Simulation summary

cadmium zinc oxide (CdZn2O3) [P3m1], N substituting for O (N_O) (next to 4 Zn), 8.33% N substitution by DFT-PBE → lattice parameter a 3.356 Å, c 8.441 Å, mean dopant–neighbour distance over the 4 closest atoms 1.983 Å, lattice volume change on a per-atom basis -0.213 %
ordered Sc0.6In0.2Al0.2N [I4mm], (1 1 0) slab, thickness t = 6.6 Å by RPBE (remark: doubtful: it includes the strain energy of another functional's geometry) → surface energy γ 0.70 J/m^2
ordered BiSbS1.5Te1.25Se0.25 [Pm] by rev-vdW-DF2 → formation energy per atom -0.32 eV/atom
ordered Co2Hf0.5Zr0.5Si2 [P4/mmm] by DFT-PBEsol → density of states within about 0.4 eV of the Fermi energy 0.563 states/eV per atom, shear modulus (VRH average) 116.1 GPa, E_Hill 292.6 GPa, elastic stiffness constant C11 328.1 GPa, elastic stiffness constant C12 135.1 GPa, elastic stiffness constant C13 138.1 GPa